Relaxed structures from a DFT study of an O vacancy near the interface of orthorhombic HfO2(100) on amorphous SiO2

They can include metastable forms and reference structures, such as a clean host or a free molecule. Learned potentials proposed many of the starting structures, and made any amorphous part.

A reaction's end (H2Hf50O173Si37), relaxed in r2SCAN:
262
Lattice="11.2608 0 0 0.0512 11.2991 0 0 0 25.829" pbc="T T T"
O 11.157 10.22 0.02
O 6.71 1.067 0.1
O 2.862 6.015 0.111
O 4.921 7.653 0.222
O 9.267 1.883 0.267
O 0.345 6.759 0.29
O 7.229 8.847 0.291
O 4.856 4.142 0.409
O 2.44 10.923 0.384
Hf 2.395 1.834 0.947
Hf 9.067 4.097 0.935
Hf 1.088 4.958 0.957
Hf 3.533 9.299 1.097
Hf 11.241 8.565 1.168
Hf 5.872 2.78 1.328
Hf 4.595 5.876 1.268
Hf 6.796 10.701 1.252
Hf 10.415 0.603 1.428
Hf 8.188 7.362 1.394
O 8.746 10.693 1.745
O 4.218 1.584 1.781
O 10.858 3.674 1.834
O 6.537 6.171 1.861
O 1.839 8.407 1.883
O 7.657 3.308 2.397
O 2.005 3.374 2.44
O 5.316 10.04 2.402
O 0.934 1.076 2.451
O 9.884 7.887 2.537
O 3.183 5.548 2.627
O 8.845 5.571 2.57
O 4.138 7.864 2.649
O 6.457 1.01 2.705
O 10.985 10.176 2.665
O 0.7 6.094 2.938
O 5.275 3.971 3.028
O 7.477 8.589 3.009
O 3.007 10.657 3.021
O 9.751 1.609 3.109
Hf 4.588 0.502 3.602
Hf 0.248 2.825 3.61
Hf 7.013 5.081 3.631
Hf 2.401 7.283 3.61
Hf 9.225 9.642 3.704
Hf 7.905 1.795 4.01
Hf 3.406 4.042 4.004
Hf 10.248 6.263 4.012
Hf 5.624 8.54 3.962
Hf 1.246 10.82 3.976
O 3.457 1.942 4.456
O 10.281 4.199 4.521
O 5.78 6.472 4.477
O 1.23 8.729 4.499
O 8.039 11.035 4.513
O 0.483 1.27 5.025
O 7.252 3.54 5.045
O 9.512 8.057 5.042
O 5.022 10.299 5.014
O 2.719 5.785 5.101
O 1.65 3.52 5.223
O 8.415 5.787 5.205
O 3.905 8.031 5.246
O 10.655 10.322 5.249
O 6.122 1.28 5.291
O 4.627 4.226 5.725
O 0.15 6.486 5.73
O 6.895 8.768 5.693
O 2.426 11.024 5.726
O 9.098 1.996 5.763
Hf 2.268 1.776 6.272
Hf 9.044 4.053 6.286
Hf 4.531 6.302 6.271
Hf 0.049 8.581 6.262
Hf 6.796 10.838 6.268
Hf 10.301 0.607 6.607
Hf 8.062 7.376 6.589
Hf 3.608 9.616 6.608
Hf 5.81 2.849 6.653
Hf 1.331 5.092 6.658
O 6.374 6.174 7.114
O 1.884 8.483 7.133
O 8.621 10.752 7.14
O 4.081 1.712 7.179
O 10.864 3.932 7.182
O 0.81 1.113 7.61
O 9.841 7.904 7.631
O 5.365 10.179 7.637
O 7.583 3.404 7.711
O 3.117 5.616 7.683
O 8.729 5.635 7.837
O 4.234 7.913 7.848
O 10.978 10.154 7.814
O 6.467 1.135 7.928
O 1.95 3.357 7.936
O 7.471 8.489 8.338
O 9.71 1.708 8.432
O 5.211 3.906 8.435
O 0.734 6.21 8.36
O 3.033 10.745 8.379
Hf 4.691 0.622 8.942
Hf 6.897 5.173 8.91
Hf 2.469 7.37 8.878
Hf 9.154 9.684 8.861
Hf 0.158 2.843 8.951
Hf 10.142 6.373 9.189
Hf 1.19 10.774 9.16
Hf 7.863 1.886 9.33
Hf 5.647 8.639 9.277
Hf 3.386 3.998 9.351
O 5.635 6.536 9.685
O 1.181 8.713 9.66
O 10.273 4.294 9.874
O 8.118 11.169 9.862
O 3.457 1.92 9.963
O 0.565 1.199 10.151
O 9.537 8.115 10.22
O 5.1 10.402 10.227
O 2.677 5.78 10.257
O 10.616 10.332 10.348
O 7.254 3.68 10.421
O 8.357 5.92 10.398
O 3.83 8.138 10.529
O 6.101 1.437 10.585
O 1.561 3.497 10.658
O 11.227 6.5 11.048
O 6.91 8.866 10.953
O 9.068 2.151 11.149
O 4.595 4.255 11.057
O 2.233 10.808 11.136
Hf 4.4 6.353 11.438
Hf 0.097 8.611 11.427
Hf 2.14 1.553 11.537
Hf 9.003 4.221 11.514
Hf 6.683 10.891 11.607
Hf 9.989 0.409 11.697
Hf 8.176 7.518 11.83
Hf 1.169 5.195 11.908
Hf 5.886 3.032 12.095
O 6.321 6.301 12.157
O 1.779 8.199 12.312
Hf 3.308 9.451 12.305
O 8.451 10.875 12.448
O 0.306 1.448 12.696
O 10.748 3.884 12.683
O 2.946 5.796 12.832
O 3.502 1.057 12.94
O 9.843 8.146 12.873
O 10.986 10.267 12.915
O 8.743 5.779 12.971
O 5.142 10.345 13.049
O 6.122 1.238 13.098
O 7.456 3.772 13.237
O 4.569 7.694 13.171
O 1.885 3.284 13.316
O 7.246 8.216 13.539
Si 0.279 2.791 13.618
O 4.572 3.462 13.591
Si 6.055 7.174 13.568
Si 4.805 0.508 13.751
H 8.909 1.92 13.772
O 0.761 5.829 13.826
H 8.928 1.213 14.007
Si 10.283 9.26 13.987
Si 7.796 5.134 14.145
O 2.674 9.867 14.167
Si 2.245 6.142 14.342
Si 3.191 3.545 14.383
O 6.451 5.966 14.623
O 0.263 8.714 14.851
O 9.13 9.675 15.045
O 2.911 4.919 15.186
O 2.491 7.467 15.217
Si 1.833 8.96 15.195
O 4.798 0.671 15.382
O 2.928 2.369 15.466
O 8.707 5.011 15.478
Si 11.181 1.992 15.845
O 0.367 0.431 15.864
O 9.605 1.97 16.271
Si 4.164 1.838 16.352
O 9.405 7.449 16.408
O 5.148 3.134 16.538
Si 9.12 9.045 16.553
Si 9.398 5.863 16.692
O 1.727 9.648 16.686
O 0.711 2.894 16.945
O 10.86 5.224 16.979
Si 0.489 10.629 17.078
O 7.687 9.25 17.33
O 10.342 9.815 17.315
O 7.573 3.1 17.376
Si 8.894 2.27 17.697
Si 6.1 3.576 17.773
O 3.703 1.422 17.859
Si 11.233 3.953 17.928
O 8.666 5.597 18.095
O 6.128 5.155 18.168
O 0.66 0.21 18.433
O 8.493 0.914 18.471
O 9.944 3.166 18.549
Si 7.048 8.983 18.821
Si 7.367 5.863 18.986
O 5.617 2.719 19.057
O 0.888 4.385 19.166
O 7.342 7.45 19.199
O 5.444 9.08 19.161
Si 4.275 1.858 19.333
O 1.399 6.931 19.626
O 0.732 9.427 19.849
O 7.766 10.055 19.797
Si 8.538 0.139 19.889
Si 0.374 10.983 19.931
O 4.676 0.518 20.113
Si 1.267 5.46 20.289
O 10.093 11.126 20.307
O 3.343 2.69 20.387
O 7.513 5.175 20.436
Si 1.592 8.269 20.517
O 3.139 8.74 20.523
Si 4.747 8.806 20.62
O 2.702 5.132 20.927
O 7.956 1.091 21.042
O 1.133 0.471 21.071
O 5.146 4.376 21.198
O 5.283 7.447 21.326
Si 3.631 3.932 21.428
O 0.224 5.535 21.54
Si 4.739 0.196 21.702
Si 6.637 4.681 21.698
O 5.181 9.939 21.702
O 0.937 8.003 21.985
Si 7.291 1.741 22.335
O 7.31 3.342 22.27
O 3.335 0.417 22.415
Si 1.759 0.671 22.535
O 5.796 1.147 22.467
Si 0.425 6.638 22.729
O 6.522 5.797 22.868
Si 5.491 7.047 22.885
O 3.432 3.699 23.028
O 1.457 2.152 23.12
O 4.09 6.733 23.608
O 10.339 6.709 23.619
O 1.244 10.903 23.631
O 8.119 1.401 23.698
O 1.616 6.28 23.748
O 6.189 8.246 23.744
Si 2.559 2.865 24.12
Si 2.808 6.98 24.608
O 3.349 1.752 24.964
O 2.637 8.499 25.138
Si 7.91 1.906 25.204
Si 10.143 6.411 25.221
Si 5.86 8.69 25.242
Si 1.143 11.067 25.221
O 1.884 3.579 25.475
O 10.639 4.767 25.496
O 7.416 3.405 25.577
O 5.185 10.113 25.622
O 0.585 1.235 25.747
O 8.595 5.868 25.789
O 9.637 7.958 25.81

A reaction's end (H2Hf50O173Si37), relaxed in r2SCAN:
262
Lattice="11.2608 0 0 0.0512 11.2991 0 0 0 25.829" pbc="T T T"
O 11.15 10.224 0.038
O 6.673 1.093 0.188
O 2.867 6.001 0.158
O 4.939 7.633 0.205
O 7.241 8.845 0.241
O 9.252 1.931 0.335
O 0.346 6.764 0.296
O 4.824 4.131 0.436
O 2.445 10.904 0.38
Hf 2.396 1.849 0.939
Hf 9.067 4.131 0.974
Hf 1.086 4.959 0.952
Hf 3.544 9.266 1.035
Hf 11.245 8.57 1.176
Hf 4.612 5.872 1.289
Hf 6.796 10.678 1.255
Hf 10.42 0.622 1.444
Hf 5.862 2.804 1.388
Hf 8.192 7.387 1.382
O 8.75 10.719 1.744
O 4.207 1.603 1.785
O 10.861 3.701 1.855
O 6.557 6.183 1.86
O 1.853 8.424 1.863
O 7.671 3.331 2.445
O 2.017 3.409 2.426
O 5.293 10.066 2.378
O 0.948 1.106 2.456
O 9.877 7.917 2.536
O 8.86 5.604 2.573
O 4.153 7.89 2.628
O 6.454 1.021 2.739
O 3.209 5.584 2.663
O 10.997 10.2 2.673
O 0.717 6.136 2.936
O 5.288 4.015 3.046
O 7.468 8.659 2.967
O 3.006 10.688 3.048
O 9.771 1.623 3.131
Hf 4.578 0.525 3.601
Hf 0.266 2.857 3.616
Hf 7.037 5.119 3.648
Hf 2.417 7.324 3.603
Hf 9.237 9.681 3.702
Hf 7.917 1.826 4.023
Hf 3.416 4.083 4.022
Hf 10.27 6.303 4.011
Hf 5.627 8.584 3.952
Hf 1.255 10.858 3.985
O 3.482 1.986 4.466
O 10.301 4.242 4.515
O 5.798 6.522 4.466
O 1.239 8.765 4.491
O 8.062 11.068 4.521
O 0.509 1.315 5.043
O 9.53 8.102 5.036
O 5.046 10.343 5.016
O 7.269 3.584 5.06
O 2.734 5.838 5.112
O 1.667 3.567 5.211
O 8.434 5.834 5.195
O 3.923 8.083 5.235
O 6.157 1.32 5.312
O 10.674 10.366 5.258
O 4.647 4.276 5.725
O 0.162 6.534 5.729
O 6.915 8.813 5.676
O 2.444 11.071 5.737
O 9.126 2.042 5.766
Hf 2.3 1.829 6.277
Hf 9.077 4.1 6.28
Hf 4.561 6.356 6.264
Hf 0.075 8.632 6.26
Hf 6.831 10.882 6.27
Hf 10.335 0.661 6.615
Hf 8.091 7.434 6.579
Hf 3.639 9.674 6.606
Hf 5.846 2.898 6.652
Hf 1.365 5.15 6.65
O 6.406 6.228 7.095
O 1.919 8.534 7.113
O 8.653 10.812 7.141
O 4.112 1.76 7.185
O 10.904 3.979 7.161
O 0.85 1.173 7.637
O 9.871 7.968 7.622
O 5.397 10.239 7.644
O 7.628 3.452 7.702
O 3.157 5.676 7.68
O 8.761 5.698 7.811
O 4.277 7.977 7.839
O 11.011 10.217 7.829
O 6.498 1.195 7.935
O 1.998 3.414 7.899
O 0.779 6.277 8.345
O 7.511 8.555 8.322
O 9.755 1.752 8.431
O 5.257 3.97 8.414
O 3.062 10.794 8.389
Hf 4.731 0.671 8.945
Hf 0.199 2.919 8.939
Hf 6.947 5.227 8.886
Hf 2.507 7.458 8.857
Hf 9.186 9.756 8.873
Hf 10.179 6.45 9.16
Hf 1.217 10.863 9.175
Hf 7.915 1.934 9.32
Hf 3.43 4.072 9.314
Hf 5.697 8.714 9.275
O 1.222 8.803 9.642
O 5.705 6.61 9.663
O 10.282 4.373 9.788
O 8.116 11.21 9.847
O 3.5 1.984 9.963
O 0.584 1.292 10.208
O 2.757 5.869 10.224
O 9.583 8.194 10.214
O 5.136 10.464 10.246
O 7.303 3.73 10.375
O 8.403 5.994 10.377
O 10.646 10.426 10.385
O 3.888 8.208 10.506
O 6.149 1.49 10.582
O 1.609 3.603 10.557
O 4.651 4.318 11.028
O 11.285 6.608 10.987
O 6.983 8.936 10.954
O 9.138 2.217 11.141
O 2.245 10.884 11.142
Hf 4.497 6.424 11.405
Hf 0.149 8.699 11.42
Hf 2.197 1.646 11.524
Hf 9.046 4.292 11.464
Hf 6.768 10.96 11.615
Hf 10.112 0.521 11.77
Hf 1.289 5.34 11.788
Hf 8.247 7.577 11.828
Hf 5.932 3.064 12.053
O 6.407 6.367 12.138
O 1.846 8.248 12.263
Hf 3.377 9.52 12.262
O 10.882 4.053 12.433
O 8.524 11.08 12.493
O 0.345 1.618 12.83
O 3.07 5.85 12.788
O 3.555 1.079 12.897
O 9.91 8.22 12.869
O 8.807 5.822 12.968
O 11.05 10.338 12.979
O 5.21 10.383 13.031
O 6.167 1.283 13.093
O 2.056 3.374 13.116
O 4.653 7.767 13.126
O 7.507 3.809 13.154
Si 0.42 3.106 13.476
Si 6.125 7.239 13.549
O 7.321 8.277 13.539
O 4.664 3.471 13.582
Si 4.852 0.541 13.725
O 0.865 5.864 13.739
Si 10.385 9.278 14.031
Si 7.821 5.146 14.093
O 2.754 9.883 14.142
Si 3.259 3.546 14.318
Si 2.349 6.14 14.277
O 6.503 6.01 14.59
H 10.163 1.837 14.826
O 0.385 8.665 14.82
H 0.264 3.462 14.864
O 2.955 4.902 15.133
O 2.645 7.446 15.147
Si 1.96 8.916 15.146
O 9.255 9.611 15.148
O 4.777 0.681 15.354
O 2.862 2.361 15.362
O 8.684 4.88 15.432
O 0.248 0.088 15.967
Si 10.642 1.428 16.148
Si 4.07 1.824 16.292
O 9.426 7.288 16.331
O 5.015 3.152 16.468
Si 9.215 8.877 16.611
Si 9.365 5.714 16.658
O 1.896 9.475 16.687
O 9.27 1.123 16.948
O 0.257 2.529 16.983
O 10.773 4.99 16.988
Si 0.605 10.32 17.164
O 7.438 3.009 17.308
O 7.795 9.112 17.414
O 10.501 9.451 17.438
Si 5.978 3.572 17.691
O 3.616 1.387 17.796
Si 8.537 2.083 18.019
Si 10.99 3.711 17.975
O 6.059 5.149 18.075
O 8.599 5.52 18.051
O 0.949 11.199 18.487
O 9.663 3.058 18.67
Si 7.055 8.851 18.865
O 7.783 1.1 19.039
O 5.453 2.774 18.989
Si 7.306 5.76 18.95
O 5.434 8.975 19.125
O 0.697 4.18 19.178
Si 4.187 1.822 19.274
O 7.309 7.323 19.273
O 1.16 6.798 19.592
O 7.74 9.871 19.913
Si 0.295 10.868 19.93
O 10.003 11.209 19.851
Si 8.382 0.012 20.071
O 4.676 0.508 20.058
O 0.501 9.291 20.097
Si 1.12 5.31 20.247
O 3.223 2.6 20.342
O 3.04 8.57 20.3
O 7.428 4.981 20.352
Si 1.496 8.11 20.497
Si 4.64 8.69 20.537
O 2.613 5.05 20.792
O 0.879 0.419 21.131
O 5.044 4.282 21.17
O 5.181 7.364 21.304
Si 3.52 3.858 21.361
O 8.118 0.613 21.522
Si 4.635 0.131 21.638
Si 6.557 4.523 21.631
O 0.185 5.367 21.587
O 4.96 9.849 21.629
O 1.075 7.786 22.028
O 7.217 3.141 22.132
O 3.211 0.433 22.283
Si 7.233 1.564 22.445
Si 1.642 0.644 22.524
O 5.727 0.982 22.476
O 6.485 5.676 22.779
Si 0.453 6.472 22.763
Si 5.462 6.942 22.848
O 3.306 3.659 22.963
O 1.344 2.116 23.128
O 4.082 6.621 23.614
O 10.358 6.665 23.622
O 6.174 8.146 23.704
O 1.229 10.863 23.651
O 8.034 1.423 23.839
O 1.611 6.108 23.821
Si 2.473 2.837 24.091
Si 2.807 6.899 24.611
O 3.287 1.729 24.922
O 2.649 8.437 25.096
Si 10.146 6.413 25.228
Si 5.872 8.656 25.193
Si 1.137 11.062 25.236
Si 7.871 1.944 25.318
O 1.856 3.57 25.463
O 10.63 4.769 25.516
O 5.197 10.083 25.57
O 7.381 3.444 25.66
O 0.577 1.231 25.758
O 8.593 5.884 25.789
O 9.649 7.967 25.802

A reaction's end (H2Hf50O173Si37), relaxed in HSE06:
262
Lattice="11.2608 0 0 0.0512 11.2991 0 0 0 25.829" pbc="T T T"
O 11.171 10.21 0.029
O 6.726 1.062 0.112
O 2.872 6.008 0.108
O 4.934 7.649 0.225
O 9.277 1.884 0.265
O 0.354 6.756 0.292
O 7.239 8.845 0.286
O 4.878 4.147 0.414
O 2.448 10.92 0.385
Hf 2.394 1.825 0.948
Hf 9.076 4.095 0.94
Hf 1.096 4.958 0.964
Hf 3.542 9.294 1.099
Hf 11.247 8.555 1.177
Hf 5.88 2.78 1.332
Hf 4.603 5.873 1.272
Hf 6.802 10.691 1.26
Hf 10.418 0.594 1.428
Hf 8.191 7.358 1.395
O 4.22 1.596 1.787
O 10.864 3.691 1.846
O 8.751 10.696 1.752
O 6.54 6.177 1.872
O 1.847 8.416 1.892
O 7.658 3.311 2.403
O 2.003 3.369 2.443
O 5.314 10.043 2.406
O 0.929 1.076 2.452
O 9.88 7.889 2.542
O 3.176 5.547 2.622
O 8.843 5.575 2.575
O 4.141 7.861 2.649
O 6.457 1.01 2.707
O 10.986 10.174 2.667
O 0.702 6.112 2.937
O 5.278 3.985 3.025
O 7.477 8.607 2.997
O 3.009 10.67 3.021
O 9.755 1.615 3.102
Hf 4.587 0.501 3.601
Hf 0.247 2.821 3.61
Hf 7.015 5.08 3.634
Hf 2.403 7.28 3.61
Hf 9.227 9.639 3.706
Hf 7.91 1.792 4.013
Hf 3.409 4.04 4.002
Hf 10.249 6.261 4.015
Hf 5.628 8.539 3.964
Hf 1.248 10.816 3.977
O 3.471 1.949 4.464
O 10.294 4.206 4.529
O 5.793 6.48 4.484
O 1.242 8.734 4.506
O 8.052 11.041 4.519
O 0.495 1.267 5.024
O 7.262 3.539 5.046
O 9.521 8.054 5.043
O 5.032 10.3 5.014
O 2.73 5.783 5.098
O 1.658 3.518 5.223
O 8.424 5.785 5.208
O 3.917 8.031 5.247
O 10.664 10.32 5.249
O 6.137 1.28 5.296
O 4.639 4.232 5.718
O 0.163 6.493 5.724
O 6.91 8.775 5.684
O 2.439 11.03 5.72
O 9.113 2.003 5.755
Hf 2.272 1.773 6.269
Hf 9.048 4.051 6.286
Hf 4.536 6.299 6.269
Hf 0.054 8.578 6.261
Hf 6.802 10.835 6.266
Hf 10.304 0.606 6.607
Hf 8.065 7.375 6.59
Hf 3.611 9.615 6.607
Hf 5.811 2.849 6.654
Hf 1.334 5.092 6.656
O 6.378 6.184 7.119
O 1.889 8.495 7.138
O 8.625 10.762 7.149
O 4.085 1.725 7.184
O 10.868 3.946 7.189
O 0.81 1.119 7.607
O 9.842 7.907 7.631
O 5.365 10.184 7.633
O 7.582 3.409 7.71
O 3.116 5.623 7.677
O 8.727 5.64 7.837
O 4.234 7.92 7.848
O 10.979 10.157 7.812
O 6.466 1.14 7.932
O 1.95 3.364 7.936
O 7.476 8.501 8.328
O 9.715 1.721 8.422
O 5.214 3.917 8.428
O 0.739 6.22 8.352
O 3.037 10.756 8.371
Hf 4.691 0.622 8.937
Hf 0.159 2.843 8.946
Hf 6.898 5.172 8.908
Hf 2.47 7.371 8.874
Hf 9.16 9.68 8.86
Hf 10.148 6.366 9.189
Hf 1.195 10.77 9.16
Hf 7.868 1.886 9.33
Hf 5.652 8.641 9.273
Hf 3.39 3.994 9.35
O 5.646 6.546 9.687
O 1.189 8.717 9.661
O 10.285 4.299 9.879
O 8.15 11.18 9.877
O 3.469 1.925 9.972
O 0.572 1.198 10.146
O 9.544 8.109 10.217
O 5.118 10.407 10.217
O 2.688 5.78 10.252
O 10.625 10.326 10.344
O 7.262 3.68 10.418
O 8.366 5.916 10.396
O 3.839 8.141 10.525
O 6.116 1.438 10.584
O 1.573 3.496 10.658
O 6.93 8.881 10.94
O 4.608 4.266 11.047
O 11.238 6.5 11.042
O 9.08 2.159 11.135
O 2.241 10.812 11.128
Hf 4.402 6.357 11.431
Hf 0.095 8.606 11.424
Hf 2.136 1.551 11.534
Hf 9.005 4.219 11.515
Hf 6.685 10.897 11.608
Hf 9.983 0.409 11.683
Hf 8.174 7.516 11.822
Hf 1.172 5.19 11.908
Hf 5.884 3.035 12.089
O 6.324 6.316 12.152
O 1.779 8.203 12.306
Hf 3.304 9.448 12.308
O 8.445 10.916 12.465
O 0.297 1.45 12.688
O 10.749 3.884 12.688
O 2.948 5.796 12.826
O 3.485 1.052 12.946
O 9.839 8.148 12.866
O 10.97 10.265 12.904
O 8.74 5.783 12.968
O 5.135 10.355 13.04
O 6.105 1.245 13.092
O 7.443 3.791 13.228
O 4.569 7.698 13.162
O 1.876 3.28 13.322
O 7.242 8.228 13.524
Si 0.272 2.784 13.618
O 4.556 3.455 13.574
Si 6.054 7.188 13.558
Si 4.793 0.514 13.746
O 0.769 5.824 13.819
H 8.781 1.218 13.918
H 8.94 1.947 13.918
Si 10.278 9.26 13.981
Si 7.786 5.149 14.136
O 2.675 9.859 14.169
Si 2.249 6.14 14.334
Si 3.187 3.544 14.378
O 6.445 5.984 14.613
O 0.261 8.72 14.84
O 9.128 9.662 15.046
O 2.916 4.92 15.176
O 2.484 7.463 15.212
Si 1.829 8.956 15.19
O 4.793 0.674 15.376
O 2.93 2.377 15.469
O 8.686 5.027 15.475
O 0.362 0.432 15.878
Si 11.166 1.986 15.851
Si 4.165 1.839 16.347
O 9.594 1.964 16.278
O 9.405 7.447 16.417
O 5.15 3.131 16.532
Si 9.12 9.04 16.555
Si 9.383 5.864 16.692
O 1.72 9.642 16.68
O 0.691 2.897 16.942
O 10.839 5.217 16.978
Si 0.487 10.621 17.081
O 7.69 9.244 17.335
O 10.341 9.81 17.31
O 7.563 3.091 17.379
Si 8.883 2.264 17.702
Si 6.093 3.576 17.768
O 3.707 1.421 17.853
Si 11.213 3.951 17.928
O 8.652 5.599 18.094
O 6.121 5.155 18.158
O 0.663 0.191 18.44
O 8.484 0.915 18.483
O 9.93 3.162 18.549
Si 7.044 8.979 18.822
Si 7.354 5.861 18.983
O 5.602 2.73 19.051
O 0.86 4.383 19.169
O 7.329 7.446 19.198
O 5.441 9.077 19.161
Si 4.27 1.862 19.326
O 1.381 6.918 19.624
O 7.758 10.052 19.796
Si 8.533 0.132 19.894
O 0.725 9.414 19.852
Si 0.368 10.967 19.935
O 4.677 0.528 20.109
Si 1.253 5.452 20.29
O 10.087 11.108 20.301
O 3.335 2.688 20.377
O 7.49 5.17 20.43
Si 1.584 8.254 20.511
O 3.131 8.714 20.502
Si 4.735 8.8 20.614
O 2.691 5.12 20.911
O 1.114 0.453 21.083
O 7.966 1.079 21.056
O 5.13 4.368 21.217
O 5.277 7.453 21.331
Si 3.614 3.923 21.424
O 0.226 5.529 21.551
Si 4.729 0.199 21.695
Si 6.624 4.676 21.697
O 5.147 9.939 21.694
O 0.933 7.995 21.979
Si 7.288 1.735 22.337
O 7.299 3.335 22.259
O 3.326 0.435 22.403
Si 1.748 0.662 22.54
O 5.8 1.129 22.462
Si 0.429 6.637 22.734
O 6.521 5.798 22.859
Si 5.494 7.05 22.886
O 3.393 3.685 23.018
O 1.432 2.135 23.132
O 4.099 6.735 23.616
O 10.348 6.703 23.627
O 1.256 10.889 23.639
O 8.112 1.407 23.703
O 1.626 6.298 23.748
O 6.191 8.247 23.745
Si 2.536 2.854 24.12
Si 2.82 6.98 24.614
O 3.334 1.75 24.962
Si 7.916 1.904 25.21
Si 10.153 6.407 25.229
O 2.655 8.493 25.15
Si 5.869 8.686 25.244
Si 1.151 11.057 25.226
O 1.877 3.569 25.481
O 10.645 4.769 25.508
O 7.425 3.398 25.588
O 5.197 10.105 25.633
O 0.587 1.22 25.752
O 8.607 5.865 25.798
O 9.646 7.949 25.82
